First-principles data

Within DFT-LDA, orthorhombic lithium mercury bromide Li₂HgBr₄ [No. 39] is found to have a calculated band gap of 1.94 eV.
monoclinic indium gallium aluminum oxide In₂GaAlO₆ [No. 8] (+1% (010) biaxial strain, out-of-plane dimension fixed) was studied in DFT-LDA, where its calculated band gap equals 1.67 eV.